DFT results

## ZrTi₂NbN₄ [#160]
MACE-MPA-0 (machine-learned potential) results
lowest optical phonon at the zone centre (negative if imaginary): 98.93 cm⁻¹

## ordered Ta₀.₂₅Nb₀.₇₅N [#44]
PET-MAD-S 1.6 (machine-learned potential) results
lowest optical phonon at the zone centre (negative if imaginary): 144.1 cm⁻¹

## InGa2Sb3 [Imm2]
PET-MAD-S 1.6+D3(BJ) (machine-learned potential) results
lowest optical phonon at the zone centre (negative if imaginary): 48.61 cm⁻¹

## Si3GeC2 [Cc]
GGA-PBEsol results
lowest optical phonon at the zone centre (negative if imaginary): 136.7 cm⁻¹

## Y₂ScInN₄ [#166]
GGA-PBEsol results
lowest optical phonon at the zone centre (negative if imaginary): 93.37 cm⁻¹

## ordered NiGe₀.₅Si₀.₅ [#26]
SevenNet-l3i5 (machine-learned potential) results
lowest optical phonon at the zone centre (negative if imaginary): 114.9 cm⁻¹

## PrFe₂GaSb [#107]
SevenNet-l3i5 (machine-learned potential) results
remark: doubtful: it relaxed to a cell whose proportions differ from the given one's by over 8%
lowest optical phonon at the zone centre (negative if imaginary): 86.54 cm⁻¹

## Hg3Zn2SeTe4 [Cm]
GGA-PBE results
lowest optical phonon at the zone centre (negative if imaginary): 21.74 cm⁻¹

## Bi₂Te₂S [#166]
PBE+D3(BJ) results
lowest optical phonon at the zone centre (negative if imaginary): 40.87 cm⁻¹

## ZnGeN₂ [#160]
PET-OMat-S+D3(BJ) (machine-learned potential) results
lowest optical phonon at the zone centre (negative if imaginary): 120.7 cm⁻¹

## SnSb2Se2Te2 [R3m]
rVV10 results
lowest optical phonon at the zone centre (negative if imaginary): 32.81 cm⁻¹

## SnGe₂SeTe₂ [#8]
MACE-MPA-0 (machine-learned potential) results
lowest optical phonon at the zone centre (negative if imaginary): 58.82 cm⁻¹

## HfZrSn₂S₈ [#6]
PET-OMAD-S+D3(BJ) (machine-learned potential) results
lowest optical phonon at the zone centre (negative if imaginary): 52.34 cm⁻¹

## FeCoB [Ima2]
PET-OMat-S (machine-learned potential) results
lowest optical phonon at the zone centre (negative if imaginary): 157.5 cm⁻¹

## CoAl₆ [#12]
GGA-PBE results
lowest optical phonon at the zone centre (negative if imaginary): 20.98 cm⁻¹

## NbVAs₄ [#8]
PET-OMat-S (machine-learned potential) results
lowest optical phonon at the zone centre (negative if imaginary): 131.0 cm⁻¹

## ScTaC2 [R-3m]
PET-OMat-S (machine-learned potential) results
lowest optical phonon at the zone centre (negative if imaginary): 167.9 cm⁻¹

## ZrSnSe4 [Imma]
PET-MAD-S 1.6 (machine-learned potential) results
lowest optical phonon at the zone centre (negative if imaginary): 36.57 cm⁻¹

## Fe₃Sn [#225]
GGA-PBEsol results
lowest optical phonon at the zone centre (negative if imaginary): 181.7 cm⁻¹

## Mg₂Cd₃SeTe₄ [#8]
SevenNet-l3i5 (machine-learned potential) results
lowest optical phonon at the zone centre (negative if imaginary): 27.16 cm⁻¹

## CoCuAl₂ [#67]
EAM (force field) results
remark: doubtful: it relaxed to a cell whose proportions differ from the given one's by over 8%
lowest optical phonon at the zone centre (negative if imaginary): 102.8 cm⁻¹

## GeBiSbTe₄ [#160]
rVV10 results
lowest optical phonon at the zone centre (negative if imaginary): 34.42 cm⁻¹

## PdNi3 [Pmmn]
PET-OMat-S (machine-learned potential) results
lowest optical phonon at the zone centre (negative if imaginary): 102.1 cm⁻¹

## CoMnAs₂ [#31]
SevenNet-0 (machine-learned potential) results
lowest optical phonon at the zone centre (negative if imaginary): 101.4 cm⁻¹